Q: What does r2SCAN+SOC give for RbSbS2 in P-1, no. 2?
A: The valence-band spin splitting Δv is 0.00 meV, the VB spin-splitting coefficient α is 0.00 eV Å, the spin splitting of the conduction band is 0.00 meV and the coefficient α of the linear-in-k spin splitting in the conduction band is 0.00 eV Å.

Task: estimate the r2SCAN+SOC result for C12H22CaO14 in C2, no. 5.
Answer: valence-band spin splitting Δv 0.00 meV and spin splitting of the conduction band 0.00 meV

Task: estimate the r2SCAN+SOC result for C4H14F6N8S2Si in P-1.
Answer: valence-band spin splitting Δv 0.00 meV, VB spin-splitting coefficient α 0.00 eV Å, spin splitting of the conduction band 0.00 meV and coefficient α of the linear-in-k spin splitting in the conduction band 0.00 eV Å

Task: estimate the r2SCAN+SOC result for Sr2InSbTe5 in Cmc21, no. 36.
Answer: valence-band spin splitting Δv 67 meV, spin splitting of the conduction band 14 meV and coefficient α of the linear-in-k spin splitting in the conduction band 0.70 eV Å